Simulation summary

With DD-PBE0, we obtain for a +2 charged peroxide defect (self-trapped holes) in amorphous InGaZnO4 with a low density of 5.24 g cm⁻³ (on atoms within a few Å of an O site at the VBM, initially bonded to Ga (1.88 Å), Zn (1.90 Å) and In (2.06 Å)) (remark: a learned potential made the glass; not checked against measurements, and a related check on crystals missed; one site in one model) a transition level below conduction band (+2/0) of 2.11 eV and a transition level above valence band (+2/0) of 1.49 eV.